At the DFT-PBEsol level, hexagonal lanthanum oxide (-2.4% uniaxial strain along [0001]) shows an energy relative to the unstrained structure of 2.626 meV per atom and a uniaxial stress (+ tensile, − compressive) of -2.094 GPa.